AlWTi2 (110) (P4/mmm), d_slab = 4.6 Å by r²SCAN → density of states within about 0.2 eV of the Fermi energy 1.103 states/eV per atom
Ga3Zn6Sr2, (10-10) film, ca. 13 Å thick, in the ordered crystal's own setting, outermost Ga sites occupied by Al by GGA-PBEsol → density of states within about 0.2 eV of the Fermi energy 0.434 states/eV per atom
Al2ZnBa2 (Immm) by vdW-DF → density of states within about 0.2 eV of the Fermi energy 0.832 states/eV per atom
Co2YBGe, (100) film, ~7 Å thick, indexed on the ordered crystal's axes by optPBE-vdW → density of states within about 0.2 eV of the Fermi energy 0.503 states/eV per atom
Ga2Sc4O (I4/mmm) by r²SCAN → density of states within about 0.2 eV of the Fermi energy 0.422 states/eV per atom
In3Rh2 (0001) (P-3m1), d_slab = 10.9 Å by GGA-PBEsol → density of states within about 0.2 eV of the Fermi energy 0.547 states/eV per atom
Cu2Pt3W (101) (P4/mmm), d_slab = 10.7 Å by DFT-LDA → density of states within about 0.2 eV of the Fermi energy 0.643 states/eV per atom
Sc5C (11-20) (R-3m), d_slab = 6.5 Å by r2SCAN+D3(BJ) → density of states within about 0.2 eV of the Fermi energy 1.320 states/eV per atom
Au4MnY (110) (P4/mmm), d_slab = 7.5 Å by HSE → density of states within about 0.2 eV of the Fermi energy 0.405 states/eV per atom, maximum atom-resolved spin moment 4.619 Bohr magnetons
PtTi2, (100) film, ~8 Å thick by r²SCAN → density of states within about 0.2 eV of the Fermi energy 1.035 states/eV per atom
In3PdIr2Mg3 (10-10) (P-62m), d_slab = 19.9 Å by r²SCAN → density of states within about 0.2 eV of the Fermi energy 0.385 states/eV per atom
AlCuBaSi2 (I-4m2) by DFT-LDA → density of states within about 0.2 eV of the Fermi energy 0.252 states/eV per atom